Compound, Symmetry, Method, Remark, Effective mass of electrons [m_0]
Ge₂O₆Zr, "P-31m, No. 162", mTASK, doubtful, 0.93
As₃Mg₂PPbSi, "P1, No. 1", r2SCAN+rVV10, -, 0.32
AgF₆LiPb, "P312, No. 149", HSE06, -, 0.76
AsF₂S₂Sb, "Pmn2₁, No. 31", rVV10, -, 0.46